a single Au adatom at an A step (with a square microfacet) of Ti(0001) by transition-state theory on PBEsol (remark: the same calculation in r2SCAN+rVV10 missed its lab check on barriers) -> ledge-diffusion hop rate per path along the step bottom at 25 °C 2.3e+07 s⁻¹, ledge-diffusion hop rate per path along the step bottom at 100 °C 2.2e+08 s⁻¹, ledge-diffusion hop rate per path along the step bottom at 250 °C 2.8e+09 s⁻¹, ledge-diffusion hop rate per path along the step bottom at 400 °C 1.2e+10 s⁻¹
hexagonal GeO₂, H–Y defect pair (Hᵢ–Y_Ge), charge +1, spin 1/2, about C1 symmetry, nucleus: O with 1 Ge at 1.79 Å and 1 Y at 3.03 Å, with the most spin by DFT-HSE06 (remark: a lower, rearranged state exists) -> p-projected spin magnetization within the atom's PAW sphere 0.744 electrons
dissociation of adsorbed CH₃OH into adsorbed CH₃O and H on O-precovered Mo(110) (10.7 O atoms per nm²), 1.12 nm² cell by harmonic transition-state theory on r2SCAN+rVV10//rev-vdW-DF2 (remark: the same calculation in rev-vdW-DF2 missed its lab check on clean surfaces' barriers; the layer has a lower arrangement that the search missed) -> log10 k_f(200 °C) in s⁻¹ 6.6, log10 k_f(300 °C) in s⁻¹ 7.6, log10 k_f(400 °C) in s⁻¹ 8.4
HfO2 (Pca21), Sr on Hf's site next to Sr on Hf's site, charge -1, spin 1/2, about C1 symmetry, nucleus: Sr with 8 O at 2.33 to 2.96 Å, part of the defect, 2.33 Å from the atom with the most spin by PBEsol on HSE06 geometries (remark: the electron may be partly the host's own) -> C_Q(⁸⁷Sr) -80.5 MHz, integrated spin magnetization in the atom's Voronoi volume 0.022 electrons